Calculated properties

bare α-Al2O3(0001), surface Al atom (bonded to 3 O, and to O of the adsorbate; 0.3 Å above the adsorbate-free surface's top heavy atom) beside intact adsorbed acetic acid, coverage 0.73 per nm² by r2SCAN+rVV10 (remark: at best metastable, as a reacted form is lower) => Al–O bond length 1.72 Å, bond length between surface Al and adsorbate O 1.87 Å
Si2N2O [Cmc21], Al on Si's site, charge -1, C1 symmetry by RPBE at r2SCAN's lattice => d(Al–O) at the defect 1.733 Å
α-quartz SiO₂(0001) surface at a geminal hydroxyl coverage of 9.7 nm⁻², Al atom (bonded to O and 2 C, and to O of the surface) of intact adsorbed AlMe2(OiPr), coverage 0.70 per nm² by r2SCAN+rVV10 => Al–O bond length 1.78 Å, shortest Al-C bond distance 1.95 Å, maximum bond distance r_max(Al–C) 1.96 Å, interatomic distance of the Al-O bond (adsorbate to substrate) 1.95 Å, height along the surface normal, measured from the adsorbate-free slab's topmost heavy atom 1.8 Å